formula  space group  case  theory  substitution energy E$_{sub}$ [eV]
intermetallic W$_{2}$Ir$_{3}$Zn  P4/mmm  substitutional cadmium on the zinc site, 1-in-4 replacement  HSE  1.12